Task: estimate the r2SCAN ΔSCF on r2SCAN+rVV10 geometries result for an Al atom (bonded to 3 F, and to O of the surface) of intact adsorbed AlF3 on hydroxylated α-Al2O3(0001), with 15.3 bridging OH per nm² (coverage 0.73 per nm²) (remark: not checked against measurements).
Answer: core-level Al 2p3/2 binding-energy shift (relative to Al bonded to 3 F in gaseous AlF3) -4.05 eV, initial-state part of the Al 2p3/2 shift (relative to Al bonded to 3 F in gaseous AlF3) -2.45 eV and final-state (screening) part of the Al 2p3/2 shift (relative to Al bonded to 3 F in gaseous AlF3) -1.60 eV